{"formula": "y-yttrium disilicate", "xc": "MACE-MPA-0 (machine-learned potential)", "ΔHf [eV/atom]": -3.38}
{"formula": "GaAlB2As4", "sg": "Pmm2", "xc": "PET-MAD-S 1.6 (machine-learned potential)", "remark": "doubtful: it includes the strain energy of another functional's geometry", "ΔHf [eV/atom]": 0.44}
{"formula": "Ge2Pd3RuSi2", "sg": "Pm", "xc": "GGA-PBE", "ΔHf [eV/atom]": -0.48}
{"formula": "Al6CoRh5", "sg": "Cmmm", "xc": "GGA-PBEsol", "remark": "doubtful: it includes the strain energy of another functional's geometry", "ΔHf [eV/atom]": -1.00}